{"compound": "Ru-Cu-Al compound RuCuAl₄", "space_group": "No. 166", "method": "r²SCAN", "mean density of states in a window of roughly ±0.2 eV centred on EF [states/eV per atom]": 0.354, "free-carrier plasma energy averaged over all directions [eV]": 5.861, "Drude plasma frequency for light polarized in the basal plane [eV]": 6.637, "intraband plasma energy for polarisation parallel to the c axis [eV]": 3.866, "product of resistivity and electron mean free path, averaged over directions [10⁻¹⁶ Ω m²]": 11.90, "resistivity–mean free path product in the basal plane [10⁻¹⁶ Ω m²]": 9.494}